Calculated properties

trigonal silica (SiO<sub>2</sub>) (P3<sub>1</sub>21, trigonal), α-quartz structure, uniaxial tension along [2-1-10], all other stress components relaxed | RPBE (remark: past the first instability in r2SCAN) | true stress σ at a tensile strain of 27.5% 37.5 GPa | true stress σ at a tensile strain of 30% 40.1 GPa
monoclinic zirconium dioxide (P2<sub>1</sub>/c, monoclinic), Cr<sub>Zr</sub> defect, charge 0, spin 1, about C1 symmetry, nucleus: O with 1 Cr at 2.02 Å and 3 Zr at 2.19 to 2.30 Å, 2.02 Å from the atom with the most spin | PBEsol on HSE06 geometries | ¹⁷O isotropic hyperfine coupling constant 1.00 MHz | anisotropic ¹⁷O hyperfine coupling constant b (A∥ = a + 2b) 1.95 MHz | quadrupolar coupling constant χ of oxygen-17 -1.96 MHz | Voronoi spin population of the atom -0.004 electrons
abstraction Al(CH<sub>3</sub>CH(CH<sub>3</sub>)O)(CH<sub>3</sub>)<sub>2</sub> + Cl → Al(CH<sub>3</sub>C(CH<sub>3</sub>)O)(CH<sub>3</sub>)<sub>2</sub> + HCl in the gas phase | ωB97X-D3(BJ) | first reactant's reacting C–H bond length 1.11 Å | Mayer bond order in reactant 1 of the C–H bond involved in the reaction 0.92 | net charge on the Al atom in reactant 1 by Hirshfeld partitioning 0.61 e | Hirshfeld atomic charge of the carbon at the reaction centre in the first reactant 0.03 e
B diffusion along the Σ19 (116)[1-10] symmetric tilt grain boundary in bcc W | DFT-PBEsol (remark: the same calculation in r2SCAN missed its lab check) | activation energy for diffusion along [1-10] (including any defect formation energy) 1.51 eV
(0001)-oriented GaN with NH<sub>2</sub> (θ = 0.75) and NH<sub>3</sub> (θ = 0.25) preadsorbed on separate top Ga atoms, plus HCl adsorbed at an areal density of 3.8 × 10¹⁴ cm⁻², 1.05 nm² surface cell | r2SCAN+rVV10 (remark: a rebuilt layer, which a real surface needn't reach; the polar slab has an unscreened field) | change in the vacuum level from the unmodified surface, with potentials aligned deep in the slab 1.35 eV
dicobalt hexacarbonyl tert-butylacetylene adsorbed on hydroxylated β-Ga2O3(010), with 5.8 terminal OH and 5.8 bridging OH per nm², molecularly adsorbed at 0.73 per nm² | RPBE-D3//r2SCAN+rVV10 (remark: not checked against measurements) | E<sub>slab</sub>+ads − E<sub>slab</sub> − E<sub>ads</sub>,free -0.80 eV
wurtzite AlN (P63mc), Hf on Al's site next to O on N's site, charge +1, spin 1/2, about C1 symmetry, nucleus: Hf with 3 N at 1.99 to 2.10 Å and 1 O at 2.13 Å, part of the defect and with the most spin | PBEsol on HSE06 geometries | Voronoi spin population of the atom 0.310 electrons
F-covered bixbyite In<sub>2</sub>O<sub>3</sub>(111) with 3.4 F atoms per nm², reaction In(tfac)* + 2 F* → In vacancy + InF2(tfac)(g) (tfac = trifluoroacetylacetonate) at a top In atom (originally bonded to 3 O and 3 F), 1.78 nm² surface cell | ωB97M-V//r2SCAN+rVV10 (remark: not checked against measurements; a state may be metastable) | energy required for desorption of the etch product 6.14 eV
(110) surface of molybdenum with a 2×1 superstructure of oxygen in threefold hollows at half-monolayer coverage, O atom (bonded to C and Si; one of 2 alike) of intact adsorbed Si(OEt)4, at a coverage of 0.89/nm² | PBEsol ΔSCF on r2SCAN+rVV10 geometries (remark: not checked against measurements; at best metastable, as a reacted form is lower; the hole is probably overscreened in this small cell) | core-level O 1s binding-energy shift (relative to O bonded to C and Si in gaseous Si(OEt)4, after adding the adsorbate-free surface's work function) 0.23 eV
a free-standing (100) film of 8 cation layers cut from polar orthorhombic (Pmn21) HfO2, indexed on a 3.4 × 5.1 × 3.8 Å cell, with 3 H2O taken up on each face per 39 Å² cell | PBEsol on r2SCAN+rVV10 geometries (remark: not checked against measurements; sensitive to the arrangement of H) | absolute value of the vacuum-level discontinuity across the film 0.00 eV
CH<sub>3</sub> on Al-terminated Al<sub>3</sub>Ti(110) with 10.0 Cl atoms per nm² preadsorbed, surface cell area 1.4 nm² | r2SCAN+rVV10//rev-vdW-DF2 (remark: the same calculation in rev-vdW-DF2 missed its lab check on clean surfaces; the surface itself rearranges; the layer rearranges into a lower form than its reference; an adsorbed state may be short-lived; may include a further rebuilding of the surface) | chemisorption or physisorption energy (negative if bound) -0.98 eV | change in adsorption energy relative to the clean surface (positive = weaker binding) 0.78 eV
the aqueous cleavage of the Si-O bond of SiF3-OSiH3 (a cluster model of SiO2) by OH⁻, 6 further explicit waters, etchant at 1 mol/L, associative path | LC-ωPBE-D3(BJ)/SMD//B3LYP-D4 (remark: this method missed its lab check) | G(reactant complex) − G(separated reactants) at 25 °C 33.1 kJ mol⁻¹ | free-energy difference at 25 °C (first intermediate, an adduct, minus separated reactants) -76.3 kJ mol⁻¹ | ΔG‡(TS2) with respect to the separated reactants for Si–O bond formation at 25 °C -47.0 kJ mol⁻¹ | G(INT2, adduct) − G(separated reactants) at 25 °C -54.6 kJ mol⁻¹ | G(INT3, adduct) − G(separated reactants) at 25 °C -29.0 kJ mol⁻¹ | ΔG for forming the fourth intermediate, an adduct, from the isolated reactants at 25 °C -38.5 kJ mol⁻¹
ZnInGaO4 (R3m), Au on In's site, ordered model, neutral, 1e20 defects/cm³ | r2SCAN + T-matrix and Boltzmann transport (remark: this method missed its lab check; the real, disordered material conducts heat much less well) | 300 K lattice thermal conductivity k<sub>⊥c</sub> 22.9 W/m·K | κ<sub>L</sub> ∥ c at 300 K 15.3 W/m·K
corundum (aluminum oxide), C<sub>O</sub>–N<sub>O</sub> center, lowest formation energy configuration for each q | DD-r2SCAN (remark: the spin is unsure; the supercell may bias an open shell's anisotropy; not checked against measurements) | ∂E^f/∂ε<sub>biax</sub>, (001) plane, tensile ε > 0, q = +1, E<sub>F</sub> = VBM -162 meV/% | lowest slope of formation energy vs. tensile strain among defect orientations, uniaxial stress along [100], charge +1, Fermi level at the valence band maximum -87 meV/% | maximum strain derivative of the defect formation energy over orientations, uniaxial tension along [100], charge state +1, Fermi level at the VBM -22 meV/%
amorphous multicomponent oxide with In, Ga and Zn cations in a mole ratio of 5:1:3, O atom (bonded to 2 In and 2 Zn at 1.97 to 2.19 Å), melt-quench model no. 5, without defects | HSE06 on r2SCAN geometries (remark: such values missed their lab check; a learned potential made the glass) | ¹⁷O quadrupole coupling C_Q (eQV_zz/h) 2.91 MHz
wet-etch step in which aqueous HF<sub>2</sub>⁻ cleaves the Si-Si bond of SiH<sub>2</sub>-SiH<sub>2</sub> in the SiH<sub>2</sub>(SiH<sub>2</sub>)<sub>5</sub> ring representing amorphous silicon, 3 additional explicit H₂O, etchant at 1 mol L⁻¹, associative reaction path | B3LYP-D4/C-PCM (remark: this method missed its lab check) | free energy rise between the two structures that determine the ωB97M-V barrier (25 °C) 120.0 kJ mol⁻¹
hexagonal ruthenium (Ru) (P6<sub>3</sub>/mmc, hexagonal), (0001) cleavage through a layer of substitutional Mn on Ru sites, 1 Mn per 4 primitive in-plane unit cells (planar density 3.95 × 10¹⁴ cm⁻²), electrically neutral cell, fracture plane between layers initially 2.13 Å apart | DFT-r2SCAN (remark: r2SCAN probably overstates the clean faces' magnetism) | rigid-body separation energy E<sub>sep</sub> at a crack opening of 2.2 Å 5.021 J m⁻² | rigid separation energy in the large-separation limit 5.523 J m⁻²
substitutional Hf on the Si site 4.6 Å below the Si/Ti-terminated C54-TiSi<sub>2</sub>(131) surface, c > b > a cell setting | RPBE on rescaled rev-vdW-DF2 geometries (remark: the same calculation in rev-vdW-DF2 missed its lab check on pure metals) | substitutional formation energy E<sub>form</sub> (Hf supplied by solid hafnium, Si removed to solid silicon) 1.25 eV
β-Si<sub>3</sub>N<sub>4</sub>(10-10) (NH<sub>2</sub>: 4.5 nm⁻², NH: 4.5 nm⁻²), etch step (*N)2Si(OH)2 + H2O(g) → (*N)Si(OH)3 + *NH (H2O breaking the Si-N back bond; once the site has reacted with 1 H2O), 1.32 nm² surface cell | rev-vdW-DF2//r2SCAN+rVV10 (remark: not checked against measurements) | reactant adsorption energy (negative if bound) -0.63 eV | E<sub>rxn</sub> (product minus isolated reactants) -0.11 eV | ΔE<sub>rxn</sub> (separated reactants → product, best site found) -0.39 eV
fluorinated bixbyite Y2O3(111), with 3.1 bridging F per nm², etch step *YF2 + *O + HF(g) + HF(g) → *YF2-F + *O-H + HF(g) (HF splitting its H-F bond over YF2 and O, with a second HF as the proton's relay), 1.94 nm² cell | rev-vdW-DF2//r2SCAN+rVV10 (remark: not checked against measurements; a barrierless path may exist; a higher saddle may lie on the way; no saddle was found) | kinetic barrier from the starting point of the reaction pathway 1.15 eV
clean Rh(111) surface, C atom (bonded to 3 H and Pt, and to Rh of the surface) of intact adsorbed Pt(MeCp)Me3, at a coverage of 1.01/nm² | r2SCAN ΔSCF on r2SCAN+rVV10 geometries (remark: its lab check passed, but had no case like this; partly dissociated, with a bond stretched by over 18%) | C 1s binding energy (referenced to the Fermi level, calibrated to one measured line) 283.33 eV
reaction SiH3N(CH3)2* → SiH2N(CH3)2* + H* on Si-terminated IrSi(011) (axes b < a < c) precovered with 2.5 CH2CHCH2 per nm², surface cell area 1.57 nm² | harmonic transition-state theory on rev-vdW-DF2 (remark: this method missed its lab check on clean surfaces' barriers; the layer rearranges into a higher form than its reference, and a lower one may exist; it may split as it lands; may be too fast, as any rise to the separated fragments isn't counted) | 200 °C forward rate constant, log10(k/s⁻¹) 11.3 | 300 °C forward rate constant, log10(k/s⁻¹) 11.4 | 400 °C forward rate constant, log10(k/s⁻¹) 11.5
cubic cobalt disilicide (CoSi<sub>2</sub>) (Fm-3m, cubic), random distribution of Sb on the Si sublattice, 2.9 defects per 100 lattice sites, i.e. 4% of the Si sublattice, static lattice, directionally averaged | r2SCAN + Kubo-Greenwood on PBEsol geometries (remark: the extrapolation to zero broadening is over 20% unsure) | ρ<sub>res</sub> 3.3 uOhm cm | specific residual resistivity of the defects ρ<sub>0</sub>/c 1.1 μΩ cm per % of sites
luzonite Ga<sub>0.75</sub>Al<sub>0.25</sub>As, Rh<sub>Al</sub> defect, ordered alloy, chemical potentials referenced to the elemental phases | DFT-HSE06 (remark: a hybrid suits this metal reservoir poorly; not checked against measurements) | formation energy (E<sub>F</sub> = E<sub>g</sub>/2) 1.96 eV | q minimizing the formation energy E<sub>f</sub>(q) at E<sub>F</sub> = E<sub>g</sub>/2 above the VBM -1 e | formation energy E<sub>f</sub> of the defect with charge +2 for a Fermi level at the top of the valence band 1.46 eV | formation energy E<sub>f</sub> of the defect with charge -1 for a Fermi level at the top of the valence band 2.79 eV | formation energy E<sub>f</sub> of the defect with charge -2 for a Fermi level at the top of the valence band 4.43 eV
silver (Ag), silver-vacancy-assisted migration of silver-site magnesium, path: the lowest for long-range travel | DFT-PBEsol (remark: this method missed its lab check) | activation energy for migration under hydrostatic strain, volume change -1.5% 0.713 eV | activation energy for migration under hydrostatic strain, volume change +1.5% 0.644 eV | E<sub>m</sub> at -2% biaxial (111) in-plane strain, most favourable orientation 0.718 eV | E<sub>m</sub> at +2% biaxial (111) in-plane strain, most favourable orientation 0.602 eV | activation energy for migration in the most favorable orientation, uniaxially stressed along [100] to -1% strain 0.649 eV | activation energy for migration in the most favorable orientation, uniaxially stressed along [100] to +1% strain 0.619 eV
Fe_B defect in a freestanding h-BN monolayer | r2SCAN+rVV10 (remark: the conduction band edge is a weakly bound state; such values missed their lab check) | E<sub>CBM</sub> - E(+1/0) 5.43 eV | E<sub>CBM</sub> - E(0/-1) 1.87 eV
bare NiAl(110), ordered monolayer of the carboxylic acid C8H8O2 (R-COOH → RCOO* + ½ H2, R = benzyl), 3.46 molecules per nm², 2 per cell | rev-vdW-DF2 | mean count of surface attachment bonds 2 per molecule | average O–Al bond length (molecule–surface) 1.90 Å
single Pd atom adsorbed at the B step edge (triangular microfacet) of Cu(111) | r2SCAN+rVV10 (remark: this method missed its lab check on metal adatoms) | adsorption energy at the base of the step, with respect to an isolated atom (negative means binding) -4.432 eV
reaction in which Cl<sub>2</sub> in water oxidizes the silicon–germanium bond of the SiGe model cluster SiH<sub>2</sub>(GeH<sub>3</sub>)-GeH<sub>3</sub>, 3 additional explicit water molecules, 1 M etchant, single-step oxidation | LC-ωPBE-D3(BJ)/SMD//B3LYP-D4 (remark: this method missed its lab check; the change with temperature is unreliable; ωB97M-V's barriers for Ge and SiGe are far above those from measured etch rates) | base-10 logarithm of the per-bond Eyring rate in s⁻¹ at 80 °C and an etchant concentration of 1 mol L⁻¹ -6.4
amorphous oxide of Ga and Zn in the atomic ratio 2:1, Ga atom (bonded to 4 O; 2.75 Å from the defect) at interstitial H (charge +1; as a hydroxyl; nearest metals Zn at 2.3 Å, Ga at 2.4 Å, Zn at 2.5 Å, Ga at 2.7 Å and Ga at 3.2 Å) | LAK on r2SCAN geometries (remark: such values missed their lab check; a learned potential made the glass; includes a lasting rearrangement of the glass) | NQCC C_Q for Ga-71 -17.2 MHz
elementary step CHCCHCHCCH<sub>2</sub>C* + * → CHCCHCHC* + CH<sub>2</sub>C* on Ir(100) | rev-vdW-DF2 (remark: not checked against measurements) | reaction energy with each species adsorbed separately 0.19 eV
polar orthorhombic (Pca21) Hf0.5Zr0.5O2, clamped to the polar phase's (011) plane at -1% biaxial strain, in its own lowest orientation, one quasi-random Hf16Zr16O64 cell | DFT-PBEsol (remark: not checked against measurements) | total energy relative to the ferroelectric orthorhombic (Pca2_1) film 0.0 meV per formula unit